First-principles data

orthorhombic Cs2SeS2 (Cmc21), V_Se[0], 40-atom cell, μi = μi(pure element); r²SCAN+rVV10; formation energy: 0.99 eV
RbO8 (C2/m), (100) surface, 7.0 Å film; GGA-PBEsol; work function: 4.88 eV
VP2S6 (R3), sheet, 1 layer; rVV10; formation energy: -0.42 eV/atom
cubic BeTe (F-43m), Rh_Be, substituted fraction x = 1/27; GGA-PBEsol (remark: doubtful: the moment doesn't fit the electron count, so bands are partly filled on this k-mesh); theoretical widest gap near the Fermi level: 0.877 eV; theoretical gap between filled and empty levels: 0.000 eV; vs experiment: undoped BeTe (F-43m): band gap 2.8 eV (indirect)
tetragonal TiNi2Al5(100) surface (I4/mmm), 9.8 Å thick layer; HSE06; theoretical band gap: 0.00 eV
cubic Nb16FeCo15Si16 (I-43m); r²SCAN+rVV10; largest spin moment on one atom: 0.969 μB
rhombohedral AuCrTe2(10-10) surface (R-3m), 6.8 Å thick layer; optPBE-vdW; work function: 4.84 eV
orthorhombic FeCo5Ni12 (Cmmm), V_Co[0] (site 3 of 3), 36-atom cell, μi = μi(pure element); HSE06 (remark: doubtful: it includes the strain energy of another functional's geometry); formation energy: 1.57 eV
In2NP (P3m1); OFR2; theoretical gap between filled and empty levels: 0.000 eV
monoclinic Fe2AgS3 (P21/c); GGA-PBEsol (remark: doubtful); lattice constant a: 6.239 Å; lattice constant b: 6.164 Å; lattice constant c: 12.06 Å; density: 5.158 g/cm³; mean distance to the nearest neighbour: 2.173 Å; β of the conventional cell: 118.8 °; vs experiment: Fe2AgS3 (argentopyrite): density 4.269 g/cm³ (298 K, X-ray cell volume)
orthorhombic GaAl5As3Sb3 (Pmm2), P_Sb (site 3 of 3), substituted fraction x = 1/6; r²SCAN; lattice constant a: 4.148 Å; lattice constant b: 4.152 Å; lattice constant c: 17.54 Å; mean distance from the doped site to its 4 nearest neighbours: 2.405 Å; change in volume per atom: -3.003 %
monoclinic Ca2RhGeSn(010) surface (C2/m), 8.8 Å thick layer; HSE06; theoretical band gap: 0.00 eV